| Compound | Symmetry | Functional | Remark | Bulk modulus [GPa] |
|---|---|---|---|---|
| IrCo4Ni3 | P3m1, trigonal | r2SCAN | - | 226 |
| NiRhF6 | P312, trigonal | PBEsol | - | 77 |
| Fe5Ga | C2/m, monoclinic | PBEsol | - | 194 |
| Y2SnC | R-3m | PBEsol | - | 83 |
| MnFeNi2 | R3m | PBEsol | doubtful | 210 |
| ZrTiGe | P-62m, hexagonal | SevenNet-l3i5 (machine-learned potential) | - | 118 |
| CuPtF6 | R-3, rhombohedral | PBEsol | - | 38 |
| CoAg3Zn4 | P4/mmm, tetragonal | PBEsol | - | 125 |
| BaSrAu4 | P6/mmm, hexagonal | PBEsol | - | 58 |
| HfZrCoSi2 | I-4m2 | PBEsol | - | 149 |
| NaLiWO4 | R3 | MACE-MPA-0 (machine-learned potential) | - | 33 |
| In2Ga3PSb4 | R3m | PET-OMat-S (machine-learned potential) | - | 42 |